First-principles data

At the PBEsol level, the (10-10) face of NiAs-type vanadium phosphide (slab thickness = 10.7 Å) shows a mean density of states in a window of roughly ±0.2 eV centred on E_F of 0.872 states/eV per atom.